{"compound": "monoclinic hafnia", "system": "(Li_i–N_O) defect complex, charge -1, spin 1/2, on the O site with 4 Hf at a mean 2.20 Å, about C1 symmetry, nucleus: Hf with 7 O at 2.11 to 2.26 Å and 1 Li at 2.80 Å, with the most spin", "method": "PBEsol on HSE06 geometries", "remark": "hardly checked against measurements for such a metal; this charge is never the stable one; the orbital term is left out, and may be large; the isotropic part lacks core polarization", "isotropic ¹⁷⁷Hf hyperfine coupling a [MHz]": -9.33, "axial ¹⁷⁷Hf hyperfine coupling b (A∥ = a + 2b) [MHz]": 6.04}